Within HSE06+D3, (NH4)8IrO4(IO4)7 [P-4] is found to have a calculated Eg (with SOC) of 2.40 eV, a volumetric mass density of 3.24 g/cm³ and a formation energy ΔEcp relative to the most competing phases of 366 meV per atom.

Ba9V4Sb2O24 [P-3m1] was studied in hybrid DFT (HSE06), where its calculated Eg (with SOC) equals 5.05 eV.

Within hybrid DFT (HSE06), GaB26As27 [F-43m] is found to have a calculated Eg (with SOC) of 1.67 eV.

Within HSEsol, Ag16PbMg7Ge8Se32 [P1] is found to have a calculated Eg (with SOC) of 1.53 eV, a volumetric mass density of 5.33 g/cm³ and a formation energy ΔEcp relative to the most competing phases of 17 meV per atom.